Task: estimate the r²SCAN+rVV10 result for the band of the C-H stretch of CH2 bonded to C and N (the lower in wavenumber of 2 such; 2 modes per cell) at the reacting site after the step Hf(NEtMe)4 → Hf(NEtMe)3* + NEtMe* on bare α-quartz SiO2(0001), closed by siloxane bridges (1.4 nm² cell) (remark: the product may have lower forms).
Answer: mean length of the stretching bonds 1.105 Å and Cartesian force constant between the bond's two atoms (along the bond) 26.3 eV/Å²

Task: estimate the rev-vdW-DF2 result for the band of the symmetric C-H stretch of CH3 bonded to Si (the higher in wavenumber of 2 such; one mode per cell) at the reacting site after the step O-H* + SiMe2(NMe2)2 → O-SiMe2(NMe2)* + HNMe2 on hydroxylated monoclinic HfO2(-111), with 2.3 terminal OH and 2.3 bridging OH per nm² (1.3 nm² cell) (remark: the product may have lower forms).
Answer: mean length of the stretching bonds 1.103 Å

Q: What does rev-vdW-DF2 give for the band of the Si-H stretch of SiH bonded to three Si (3 modes per cell) at the reacting site before the step Si-H* + SiMe3(NMe2) → Si-SiMe3* + HNMe2 on Si(110), with one H on each top Si atom (1.3 nm² cell)?
A: The mean length of the stretching bonds is 1.508 Å.

Task: estimate the rev-vdW-DF2 result for the band of the antisymmetric Si-N stretch of NH bonded to two Si (mixed with the bend of NH bonded to two Si; motion of the slab's own bonds; 9 modes per cell) on β-Si3N4(0001) with 6.0 Cl and 6.0 NH per nm² (1.5 nm² cell).
Answer: mean length of the stretching bonds 1.701 Å

Task: estimate the DFT-PBEsol result for the band of the free N-H stretch of weakly hydrogen-bonded NH2 bonded to Al and N (one mode per cell) at the reacting site after the step N2H4(g) → N2H3* + H* (at two bonded surface atoms (bare Al and bare N)) on clean AlN(10-10) (1.2 nm² cell) (remark: the product may have lower forms).
Answer: mean length of the stretching bonds 1.028 Å

Task: estimate the r²SCAN+rVV10 result for the band of the O-H stretch of OH bonded to three Mg (12 modes per cell) on hydroxylated MgO(111), with 13.1 bridging OH per nm² (0.9 nm² cell).
Answer: mean length of the stretching bonds 0.954 Å and Cartesian force constant between the bond's two atoms (along the bond) 52.6 eV/Å²

Q: What does rev-vdW-DF2 give for the band of the C-C stretch of CH bonded to two C and Hf (mixed with the bend of CH bonded to two C and Hf; the highest in wavenumber of 4 such; one mode per cell) at the reacting site after the step O-H* + Hf(MeCp)2Me(OMe) → O-Hf(MeCp)2(OMe)* + CH4 on hydroxylated α-Al2O3(0001) (15.3 bridging OH/nm²) (1.4 nm² cell) (remark: the product may have lower forms)?
A: The mean length of the stretching bonds is 1.419 Å.

Q: What does rev-vdW-DF2 give for the band of the symmetric C-H stretch of CH3 bonded to Si (3 modes per cell) at the reacting site after the step Si-H* + SiMe3(NMe2) → Si-SiMe3* + HNMe2 on H-passivated Si0.5Ge0.5(100)-2×1 surface with one H atom per dimer atom (1.2 nm² cell) (remark: one random arrangement of the alloy; the product may have lower forms)?
A: The mean length of the stretching bonds is 1.103 Å.